## FeCo3Pd (space group P21/m)
EAM (force field) results
Voigt–Reuss–Hill shear modulus: 49.05 GPa
VRH-averaged elastic modulus E: 134.0 GPa
Poisson's ratio (Voigt–Reuss–Hill average): 0.366
polycrystalline longitudinal sound velocity: 4.988 km/s
polycrystalline shear wave velocity: 2.295 km/s
θ_D from the mean sound velocity: 335.4 K

## hexagonal Ti4AuC2As (space group P-6m2), [11-20] axis strained uniaxially by +1.5%
SOGGA11 results
average volume per atom: 14.0 Å³/atom

## trigonal Ga8Bi4As3Sb (space group P3m1)
HSE06 results
remark: doubtful: it includes the strain energy of another functional's geometry
formation energy per atom: -0.15 eV per atom

## hexagonal Sc3RuIr2Al3 (space group P-62m)
HSE06 results
calculated energy gap: 0.00 eV

## tetragonal Sr2PdCd (space group P4/mmm)
HSE06 results
average volume per atom: 29.7 Å³/atom

## hexagonal Ru2Te (space group P6_3/mmc)
SevenNet-l3i5 (machine-learned potential) results
formation energy per atom: 0.23 eV per atom

## cubic Sn4As3P (space group Pm-3m)
PET-OMat-S (machine-learned potential) results
average volume per atom: 23.8 Å³/atom

## orthorhombic Cu5Sn (space group Cmmm), at 4 GPa
r²SCAN results
first-shell Sn bond distance (max.): 2.677 Å
change in cell volume: -2.683 %